Simulation summary

Within DD-r2SCANH with spin-orbit coupling, indium gallium oxide (In3GaO6) in R-3 is found to have a computed electronic band gap of 3.96 eV. Within r2SCAN, the intermetallic Li3CuAg4(101) surface in I4/mmm is found to have a vacuum work function of 3.30 eV. Within RPBE, the intermetallic TaMn2(11-20) surface in P6_3/mmc is found to have a hydrogen adsorption energy calculated with the RPBE functional of -0.77 eV, an adsorption energy of CH3 calculated with the RPBE functional of 0.29 eV and an energy of adsorption of H minus that of CH3 using the Hammer–Hansen–Nørskov revised PBE (RPBE) functional of -1.06 eV. The (101) surface of CuAlTeS in I212121 was studied in r2SCAN+rVV10 (remark: from the mean of two faces 0.6 eV apart), where its semi-local DFT ionization potential (IP) equals 5.32 eV and its electron affinity (semilocal DFT) equals 4.17 eV.